DFT results

## TaOsGa2 (space group Cmcm)
r²SCAN results
average volume per atom: 15.6 Å3/atom

## Pt2Ta5Sc (space group P-4m2)
GGA-PBE results
average volume per atom: 17.6 Å3/atom

## GaTeBr (space group P-3m1)
r2SCAN+rVV10 results
average volume per atom: 32.5 Å3/atom

## Tl2Ag2SnTe4 (space group Fmm2)
HSE results
average volume per atom: 32.0 Å3/atom

## Co3Ni2O8 (space group R-3m)
r2SCAN+U results
average volume per atom: 10.4 Å3/atom

## BiRhLaSb (space group P4/nmm)
r²SCAN results
average volume per atom: 26.4 Å3/atom

## WLiNaO4 (space group R-3)
HSE results
average volume per atom: 15.9 Å3/atom

## USc2YO6 (space group Pmc21)
r²SCAN results
average volume per atom: 12.6 Å3/atom